harmonic transition-state theory on RPBE//rev-vdW-DF2 predicts that the reaction cyclo[CH(CH(CH3)2)CH2CH2CH(CH3)CH2CH2]* → cyclo[C(CH(CH3)2)CH2CH2CH(CH3)CH2CH2]* + H* on Ru(10-15) (remark: the reactant is unbound in this method, so this means little) has a log10 of the rate constant of the forward reaction in s⁻¹ at 200 °C of 4.0, a log10 of the rate constant of the forward reaction in s⁻¹ at 300 °C of 5.5 and a log10 of the rate constant of the forward reaction in s⁻¹ at 400 °C of 6.6. harmonic transition-state theory on r2SCAN+rVV10//rev-vdW-DF2 gives the reaction Mo(CH2CHCH2)Cp(CO)2* → Mo(cyclo[CCHCHCHCH])(CH2CHCH2)(CO)2* + H* on Mo(110) precovered with 1.7 (Cp) per nm² (1.75 nm² cell) (remark: the same calculation in rev-vdW-DF2 missed its lab check on clean surfaces' barriers; an adsorbed state may be short-lived; may be too fast, as any rise to the separated fragments isn't counted) a log10 of the rate constant of the forward reaction in s⁻¹ at 200 °C of 0.9, a log10 of the rate constant of the forward reaction in s⁻¹ at 300 °C of 3.0 and a log10 of the rate constant of the forward reaction in s⁻¹ at 400 °C of 4.4.